We ran r2SCAN on Y5SnSe4(100) (I4/m) (4.6 Å film) and found that its avg. NN distance r_NN is 2.794 Å, its distance between the top and bottom atomic planes of the slab is 4.197 Å and its closest atom–atom distance is 2.700 Å.
We ran HSE06 on RuIr4(100) (I4/m) (9.0 Å film) and found that its DOS within ~0.2 eV of E_F is 0.961 states/eV per atom.
When a Br-on-F substitution (site 3 of 3) in Mg2AgF5 (Cmcm) (1 in 30) is calculated with SevenNet-0 (machine-learned potential), the substitution energy is 2.8 eV.
We ran vdW-DF3-opt2 on a sheet of Sn2Te3 (Pnma) (2 layers) and found that its cleavage energy is 0.4 J m⁻².